Simulation summary

HSE06 on r2SCAN geometries (VASP) gives Cu interstitial at the (0001) I2 stacking fault in cadmium selenide (CdSe) (P63mc) (net charge +1 e) (remark: not checked against measurements; uncertain by about 0.01 eV from the potential step across the fault) a minimum segregation energy over sites in the planar fault, for the side of the polar fault on which the defect has the lower energy, negative if bound to the fault of -0.015 eV.
RPBE on rescaled r2SCAN geometries (VASP) predicts that O in an interstitial site at the intrinsic (111) stacking fault in gold (Au) (Fm-3m) (remark: not checked against measurements) has a ΔE_seg, most favourable site in the fault, negative values favouring segregation of -0.015 eV.
r2SCAN (VASP) predicts that Ca solute atom at an Ag lattice site, coherent TB on (111), in silver (Ag) (Fm-3m) (remark: not checked against measurements) has a segregation energy at the site closest to the fault plane (negative = bound) of -0.020 eV.
RPBE on rescaled rev-vdW-DF2 geometries predicts that Pd in place of one Ta atom 0.6 Å below the N-terminated ε-TaN(10-11) surface (remark: the same calculation in rev-vdW-DF2 missed its lab check on pure metals; reference state: metastable, as a structure with a displaced host atom lies over 1 eV lower) has a solute segregation energy (zero at the corresponding site 3.7 Å deep, negative where this site is more stable) of -3.51 eV.
r²SCAN predicts that nickel on a zirconium site at a coherent twin boundary on (111) passing through the cation plane in zirconium nitride (ZrN) (Fm-3m) (remark: not checked against measurements; the reference site may not be converged; a lower structure may be missing) has a segregation energy at the site closest to the fault plane (negative = bound) of 0.590 eV, a ΔE_seg (most favorable site near the fault, negative = segregation favored) of 0.180 eV and a change in fault energy per 1% of sites, estimated for a dilute random solid solution of 16.2 mJ/m².
r²SCAN predicts that La solute atom at an Re lattice site near the I2 SF on (0001) of rhenium (Re) (P63/mmc) (remark: not checked against measurements; the reference site may not be converged) has a segregation energy at the site closest to the fault plane (negative = bound) of -0.483 eV.
r2SCAN+rVV10 on rescaled rev-vdW-DF2 geometries predicts that Nb in place of one Si atom in the top plane of the Si-terminated IrSi(011) surface (axes b < a < c) (remark: the same calculation in rev-vdW-DF2 missed its lab check on pure metals; reference state: a whole plane shifted sideways, so it may depend on the slab's size) has a solute segregation energy (zero at the corresponding site 4.5 Å deep, negative where this site is more stable) of 0.13 eV.
r2SCAN+rVV10 on rescaled rev-vdW-DF2 geometries predicts that TiN(100) with one Ti at 2.2 Å depth replaced by H (H displaced to one side of the vacant site, energy includes forming the vacancy) (remark: the same calculation in rev-vdW-DF2 missed its lab check on pure metals; reference state: run without spin, though it may be magnetic) has a solute segregation energy (zero at the corresponding site 4.2 Å deep, negative where this site is more stable) of -0.57 eV.